Computed values

With GGA-PBE, we obtain for ordered CuTa<sub>0.5</sub>Nb<sub>0.5</sub>O<sub>3</sub> in R3 a cell volume per atom of 11.3 Å^3/atom.